Within r2SCAN meta-GGA, monoclinic K6Si2O7 (P2_1/c) (at 8 GPa) is found to have a cell length a of 6.135 Å, a unit cell dimension b of 8.614 Å, a lattice constant c of 10.33 Å, a ρ_calc of 2.981 g cm⁻³, a mean nearest-neighbour distance of 1.994 Å and a shortest center-to-vertex distance in the K coordination polyhedron of 2.510 Å.
Cd3SeTe2 (P3m1) (+1% uniaxial strain along [1-100]) was studied in PBE0@PBE, where its calculated minimum direct band gap equals 1.571 eV.